Computed values

According to r²SCAN with HSE06 band edges + a polaron self-interaction correction, Al-site Gd in α-aluminum oxide (R-3c) (in the growth that favours it most, with chemical potentials relative to the elements of -1.64 eV for Gd and -0.11 eV for Al) (remark: the guest's 4f shell is frozen; not checked against measurements) has a formation energy at the VBM for charge state +1 of 2.10 eV.
According to r²SCAN with HSE06 band edges, Al-site Y in ordered In0.125Al0.875N (Cm) (an ordered alloy, on the 2a site with 4 N neighbours at a mean 1.91 Å, with chemical potentials relative to the elements of -3.73 eV for Y and -3.06 eV for Al) (remark: not converged with the cell's size; not checked against measurements) has a formation energy at the VBM for charge state +1 of 1.28 eV, a formation energy at the VBM for charge state 0 of 1.56 eV and a formation energy at the VBM for charge state -1 of 6.86 eV.
According to r²SCAN with HSE06 band edges, As-site Si in zinc-blende boron arsenide (in the growth that favours it most, with chemical potentials relative to the elements of -0.33 eV for Si and 0 eV for As) (remark: not checked against measurements) has a formation energy at the VBM for charge state -1 of 1.48 eV and a defect formation energy at mid-gap of 0.56 eV.
According to r²SCAN+rVV10 with HSE06 band edges, Cl on As's site in zinc-blende InAs (F-43m) (in the growth that favours it most, with chemical potentials relative to the elements of -2.02 eV for Cl and -0.72 eV for As) (remark: not checked against measurements) has a formation energy at the VBM for charge state +2 of 0.02 eV and a defect formation energy at mid-gap of 0.45 eV.
At the r²SCAN with HSE06 band edges level, Sr on Ge's site in GeSi3 (P-4m2) (an ordered alloy, in the growth that favours it most, with chemical potentials relative to the elements of -1.68 eV for Sr and 0 eV for Ge) (remark: not converged with the cell's size; not checked against measurements) shows a formation energy at the VBM for charge state 0 of 4.88 eV, a formation energy at the VBM for charge state -1 of 5.46 eV, a formation energy at the VBM for charge state -2 of 6.35 eV and a defect formation energy at mid-gap of 4.88 eV.
According to r²SCAN with HSE06 band edges + a hydrogenic model with r²SCAN's band mass, W in an interstitial position in wurtzite indium nitride (P6_3mc) (with chemical potentials relative to the elements of -1.09 eV for W) (remark: an unsure finite-size correction; a lower state may be missing; not checked against measurements) has a formation energy at the VBM for charge state +3 of 1.59 eV, a formation energy at the VBM for charge state +2 of 2.22 eV, a formation energy at the VBM for charge state +1 of 2.88 eV and a formation energy at the VBM for charge state 0 of 3.55 eV.
At the r²SCAN+rVV10 with HSE06 band edges level, S-site Sb in 3R-molybdenum disulphide (on the 3a site with 3 Mo neighbours at a mean 2.40 Å, in the growth that favours it most, with chemical potentials relative to the elements of -0.04 eV for Sb and -1.44 eV for S) (remark: not converged with the cell's size; not checked against measurements) shows a formation energy at the VBM for charge state -1 of 1.35 eV and a defect formation energy at mid-gap of 0.63 eV.
At the r²SCAN with HSE06 band edges level, interstitial Ag in C (Fd-3m) (in the growth that favours it most, with chemical potentials relative to the elements of 0 eV for Ag) (remark: a lower state may be missing; not converged with the cell's size; an unsure finite-size correction; not checked against measurements) shows a formation energy at the VBM for charge state +2 of 23.27 eV.